Computed values

We ran HSE06 ΔSCF on an O atom (bonded to 2 Si at 1.63 to 1.65 Å with an angle of 133°; 3.0 Å from the defect's centre; 1.4 Å into the amorphous SiO2 from the interface) at a Si dangling bond (backed by three Si, a centre of the Pb family) with P in place of the Si (charge 0; 0.8 Å into the Si from the interface) in a stack of SiO2 on (001) silicon (model 3) (remark: atoms' shifts narrowly missed their lab check; one small model of the interface) and found that its O 1s core-level shift relative to the same atom in the defect-free structure is 0.04 eV.
When the gas-phase oxidative addition MoCp2 + SiH2Cl2 → MoH(SiHCl2)Cp2 is calculated with ωB97X-D3(BJ) (remark: spin-contaminated), the activation entropy ΔS‡ at 298 K and 1 bar for the singlet pathway from isolated reactants is -184.7 J/(mol K) and the zero-point energy correction to the activation enthalpy from separated reactants (singlet pathway) is 3.5 kJ/mol.
We ran r²SCAN+rVV10//rev-vdW-DF2 on dihafnium silicide (Hf2Si) (space group I4/mcm) and found that its ΔfH at T = 298 K within the harmonic approximation is -0.810 eV per atom.
When C-site Cu in tantalum hemicarbide (Ta2C) (space group P-3m1) (rich conditions defined by equilibrium with the elemental solids or by vacancy formation energies falling to zero, other intermetallic or compound phases disregarded) is calculated with r²SCAN (remark: not checked against measurements), the solution energy of Cu under Ta-rich conditions, relative to bulk Cu is 3.80 eV and the solution energy of Cu under C-rich conditions, relative to bulk Cu is 5.99 eV.
When the reaction Rh(acac)(cod)* → Rh(cyclo[CH2CH2CHCHCH2CHCHCH])(acac)* + H* on Rh(111) precovered with 3.8 NH per nm² (1.57 nm² cell, acac: acetylacetonate, cod: 1,5-cyclooctadiene) is calculated with harmonic transition-state theory on rev-vdW-DF2 (remark: this method missed its lab check on clean surfaces' barriers; may be too fast, as any rise to the separated fragments isn't counted), the log10 of the forward rate constant in s⁻¹ at 200 °C is 5.0, the log10 of the forward rate constant in s⁻¹ at 300 °C is 6.4 and the log10 of the forward rate constant in s⁻¹ at 400 °C is 7.4.
When the elementary step TaF5* + AlI2* → TaF4* + AlFI2* on Al-terminated Al3Ta(110) is calculated with RPBE//rev-vdW-DF2, the Ea relative to separately adsorbed reactants is 0.15 eV.
When a surface O atom (bonded to Si, and to Hf of the adsorbate; 0.4 Å below the adsorbate-free surface's top heavy atom; one of 2 alike) beside the adsorbed product of the step (O)2Hf(NEtMe)2* + H2O → (O)2Hf(NEtMe)(OH)* + HNEtMe (earlier: Hf(NEtMe)4 binds at O-H and loses NEtMe as HNEtMe, then the grafted group loses NEtMe as HNEtMe to another O-H) on a-SiO2 (4.1 OH/nm²) (surface coverage 0.69 nm⁻²) is calculated with PBEsol ΔSCF on r²SCAN+rVV10 geometries (remark: its lab check passed, but had no case like this; one small patch, and a learned potential made the glass; the surface is metastable, as it has a lower form; the product may have lower forms), the O 1s XPS binding energy referred to the vacuum level of the surface before adsorption and calibrated to a single measured peak is 537.02 eV and the oxygen 1s core-electron binding energy shift (ΔCEBE) from the same level in the substrate is -1.14 eV.
When a substrate-free layer, 1.09 nm thick, parallel to the (110) plane of iridium (Ir) (space group Fm-3m) (thickness: 8 atomic layers, top-side adsorbate: ordered Cl at 9.5 atoms/nm², temperature: 300 K, transport direction: [1-10]) is calculated with PBEsol + non-self-consistent spin-orbit coupling on rescaled r²SCAN geometries (remark: not checked against measurements; functionals differ widely on its moments; the adsorbed atoms are so close that they probably repel and overlap), the ballistic electrical conductance per unit transverse length is 18.9 G₀/nm, the Sharvin conductance per unit cross section GSh/A is 1.35 ×10¹⁵ S/m², the specific ballistic conductance (G/A) divided by its bulk value is 0.694 and the σ/σ_bulk (same constant τ) is 0.475.